DFT results

PBE+D3 predicts that cubic zinc oxide (space group F-43m) (-1.2% biaxial strain parallel to (001)) has a wavenumber of the lowest-lying optical phonon at the Brillouin zone centre (negative if imaginary) of 415.4 cm⁻¹. SevenNet-l3i5 (machine-learned potential) gives D022 TiAl3 (space group I4/mmm) (-0.75% biaxial strain in the (001) plane) a wavenumber of the lowest-lying optical phonon at the Brillouin zone centre (negative if imaginary) of 168.0 cm⁻¹.